1. InP (space group F-43m), under a constant hydrostatic pressure of 4 GPa, in tension along [100], other stresses relaxed, stress and strain counted from the hydrostatic state: r2SCAN ε<sub>trans</sub> along [010] at ε<sub>axial</sub> = +1% -0.4 %, ε<sub>trans</sub> along [010] at ε<sub>axial</sub> = +2.5% -0.9 %, ε<sub>trans</sub> along [010] at ε<sub>axial</sub> = +5% -1.8 %, ε<sub>trans</sub> along [010] at ε<sub>axial</sub> = +7.5% -2.7 %, ε<sub>trans</sub> along [010] at ε<sub>axial</sub> = +10% -3.4 %, ε<sub>trans</sub> along [010] at ε<sub>axial</sub> = +12.5% -4.2 %